DFT results

r²SCAN predicts that Ag$_2$CaIn (space group Fm$\bar{3}$m) has a cell parameter a of 7.003 Å, a volumetric mass density of 7.167 g/cm³, a mean nearest-neighbor separation of 3.033 Å and a minimum atomic pair distance r$_{min}$ of 3.033 Å. v2-sregTM predicts that Bi$_2$Hf$_2$PdRu (space group I$\bar{4}$2d) has a directionally averaged hole effective mass (harmonic mean) of 0.317 m_0. TASK gives the (010) facet of AsLiSSe (space group Cm) (13.2-Å-thick slab) an electron affinity of 4.18 eV. HSEsol gives the (11$\bar{2}$0) facet of ordered Ga$_{0.4}$Al$_{0.6}$P (space group R3m) (5.8-Å-thick slab) a calculated band gap E$_g$ of 1.09 eV. r2SCAN+SOC predicts that the (110) facet of CuPtZr$_4$ (space group P4/mmm) (4.6-Å-thick slab) has an average DOS within approximately ±0.2 eV of the Fermi level of 1.131 states/eV per atom. HSE12s gives the (010) facet of Co$_2$Sn$_3$Y$_3$ (space group C2/m) (8.6-Å-thick slab) an electron work function of 4.30 eV. r²SCAN gives Sn substituting for Pd (site 2 of 2) in TiAl3-type Pd3In (space group I4/mmm) (1 in 24) a cell parameter a of 4.075 Å, a c-axis lattice parameter of 7.848 Å, an average bond length at the dopant site (12 nearest neighbors) of 2.865 Å and a volume change per atom of 1.441 %. GGA-PBEsol predicts that the (10-10) surface of La3CoAl3Sn2 (space group P-62m) (6.4 Å film) has an electron work function of 3.48 eV.